Simulation summary

According to DFT (PBEsol), Ta2O5 (ditantalum pentoxide) (Fdd2) (at the lattice parameters of V2O5) has a mean bond length between the Ta site and its 4 nearest neighbours of 1.949 Å.

According to hybrid DFT (HSE06), BaTiTa2O8 (C2/m) has a mean bond length between the Ta site and its 4 nearest neighbours of 1.845 Å.